MS-B86bl gives CaSc<sub>2</sub>Pt<sub>3</sub> in P4/mmm, #123 a density of states within about 0.2 eV of the Fermi level of 0.537 states/eV per atom.
PET-OMat-S (machine-learned potential) predicts that ScHf<sub>5</sub>C<sub>6</sub> in C2/m, #12 has a volume of 12.5 Å³ per atom.
SG4 predicts that the (11-20) surface of ScNi2Sb in P63/mmc (10.5 Å film) has a calculated band gap of 0.00 eV.
r2SCAN+SOC gives Hf replacing Ca (site 2 of 3) in ordered Sr<sub>0.375</sub>Ca<sub>0.625</sub> in Cmmm, #65 (substituted fraction x = 1/20) a density of states within about 0.4 eV of the Fermi level of 1.216 states/eV per atom.
r²SCAN gives MgCd<sub>2</sub>S<sub>3</sub> in P-3m1, #164 a volume of 19.4 Å³ per atom.
DFT-LDA gives In<sub>7</sub>AlPAs<sub>7</sub> in Pmm2, #25 a calculated gap between filled and empty levels of 0.000 eV.
r²SCAN predicts that 1T-VS2 in P-3m1 has a density of states within about 0.4 eV of the Fermi level of 0.547 states/eV per atom, a spin polarisation near the Fermi level of 68.41 % and a largest spin moment on one atom of 1.087 μB.
SevenNet-0 (machine-learned potential) gives HfSi<sub>2</sub>C<sub>3</sub> in P3m1, #156 a bulk modulus of 197 GPa.